DFT results

1. MgCd2HgS4 (space group Pm), neutral H_i, 32-atom cell, from the pure elements: HSE06 (remark: doubtful: it includes the strain energy of another functional's geometry) formation energy 1.72 eV
2. Hf6PdGa2 (space group P-62m), neutral V_Ga, 27-atom cell, from the pure elements: BLYP (remark: doubtful: it includes the strain energy of another functional's geometry) formation energy 2.31 eV
3. La2Au4Ga3Sb (space group P-4m2), neutral Ga_i, 30-atom cell, from the pure elements: r²SCAN formation energy 1.59 eV
4. TiPt6Ga (space group P4/mmm), neutral V_Pt (next to 4 Ga and 8 Pt), 32-atom cell, from the pure elements: PBEsol (remark: doubtful) formation energy 1.36 eV
5. Ba2ThCu2S5 (space group C2/m), neutral V_S (site 3 of 3), 30-atom cell, from the pure elements: HSE06 (remark: doubtful: it includes the strain energy of another functional's geometry) formation energy 4.33 eV
6. TaAu5 (space group Amm2), neutral V_Au (site 2 of 5), 36-atom cell, Ta-rich: HSE06 (remark: doubtful: it includes the strain energy of another functional's geometry) formation energy 1.17 eV
7. Pt8Ag (space group I4/mmm), neutral B_i, 27-atom cell, Pt-rich: HSE06 (remark: doubtful: it includes the strain energy of another functional's geometry) formation energy -0.79 eV
8. Rb2CrF5 (space group P4/mmm), neutral F_i, 32-atom cell, from the pure elements: r²SCAN+rVV10 formation energy -0.86 eV
9. potassium germanium chloride (space group P-1), neutral Ge_i, 30-atom cell, from the pure elements: HSE06 formation energy 2.06 eV
10. Ga8Se3S5 (space group P1), neutral Ga vacancy (site 3 of 8), 32-atom cell, from the pure elements: MS2 (remark: doubtful: it includes the strain energy of another functional's geometry) formation energy 2.50 eV
11. MgZrPdCu (space group F-43m), neutral Mg_Pd, 32-atom cell, from the pure elements: r²SCAN formation energy 1.84 eV
12. Sn2Sb2Te5 (space group Cm), neutral Sb vacancy (site 2 of 2), 36-atom cell, from the pure elements: r²SCAN (remark: doubtful: it includes the strain energy of another functional's geometry) formation energy 0.66 eV
13. PdMoP2 (space group P63/mmc), neutral P vacancy, 32-atom cell, from the pure elements: vdW-DF-cx (remark: doubtful: it includes the strain energy of another functional's geometry) formation energy 2.08 eV
14. RbK5As2 (space group P3m1), neutral K vacancy (next to 3 As, 3 K and 3 Rb), 24-atom cell, from the pure elements: HSE06 (remark: doubtful: it includes the strain energy of another functional's geometry) formation energy 1.23 eV
15. LaCu2Ga3 (space group P6/mmm), neutral Cu_i, 36-atom cell, from the pure elements: optPBE-vdW (remark: doubtful: it includes the strain energy of another functional's geometry) formation energy 2.12 eV
16. La3SeO3 (space group R-3), neutral V_Se, 28-atom cell, from the pure elements: PBEsol formation energy 4.56 eV
17. V6PtIn (space group Pm-3), neutral Vac_In, 32-atom cell, from the pure elements: PET-OMat-S (machine-learned potential) formation energy 2.09 eV
18. Cd3B2O6 (space group P-1), neutral V_B (site 1 of 2), 44-atom cell, from the pure elements: optPBE-vdW (remark: doubtful: it includes the strain energy of another functional's geometry) formation energy 8.86 eV
19. BaSrMg2Si2 (space group P4mm), neutral Mg_Ba, 24-atom cell, from the pure elements: optPBE-vdW (remark: doubtful: it includes the strain energy of another functional's geometry) formation energy 1.60 eV
20. Sc3RuCo2Ga3 (space group P31m), neutral Ga_Co, 27-atom cell, from the pure elements: SOGGA (remark: doubtful: it includes the strain energy of another functional's geometry) formation energy -0.99 eV
21. Ba2AuSi (space group R3m), neutral V_Ba (site 2 of 2), 28-atom cell, from the pure elements: r²SCAN+SOC (remark: doubtful: it includes the strain energy of another functional's geometry) formation energy 2.17 eV
22. ThFe4P12 (space group Im-3), neutral Th_Fe, 34-atom cell, from the pure elements: TM (remark: doubtful: it includes the strain energy of another functional's geometry) formation energy 6.52 eV
23. MgTiCu4In2 (space group P4/mmm), neutral V_Cu, 32-atom cell, from the pure elements: r²SCAN formation energy 0.31 eV
24. Zr10NiSnSb4 (space group C2), neutral Sn-on-Zr antisite (6-fold site), 32-atom cell, from the pure elements: r²SCAN+rVV10 formation energy 1.62 eV